Simulation summary

Crystal	Space group	Functional	Incompressibility [GPa]
Zr2W2C3	R-3m	PBEsol	279